Computed values

| compound | symmetry | case | theory | computed band gap [eV] | experiment |
|---|---|---|---|---|---|
| CuAl6 | C2/m | (100) surface, 11.2 Å film | LDA | 0.00 | - |
| rutile (TiO2) | - | - | PW91 | 1.88 | band gap = 3.05 eV (rutile, crystalline) |
| 3C-GaP | - | - | HSE06 | 2.29 | band gap = 2.25 eV (p-type) |
| Heusler ScCu2In | Fm-3m | - | PBE | 0.00 | - |
| triclinic MnReS4 | P-1, triclinic | isolated sheet, 1-layer slab | LDA | 0.99 | - |
| Ga4TeSe3 | Cm | sheet, 2 layers | PBE0@PBE | 2.66 | - |
| Ta2NbN3 | Ima2 | (010) surface, 13.4 Å film | LDA | 0.00 | - |
| monoclinic ordered AlP0.75As0.25 (010) surface | Cm, monoclinic | 7.8 Å thick film | PBEsol | 1.22 | - |
| AlNbO4 | Cmmm | - | HSE06@PBE | 3.45 | - |
| orthorhombic ordered InTe0.5S0.5 (100) surface | Pmn2_1, orthorhombic | 8.4 Å thick film | PBE0@PBE | 2.08 | - |
| monoclinic BaSe2 | C2/c, monoclinic | - | PBE0 | 2.08 | - |
| zinc-blende CdSe | F-43m | - | HSE06 | 1.60 | band gap = 1.7 eV (zincblende, 300 K) |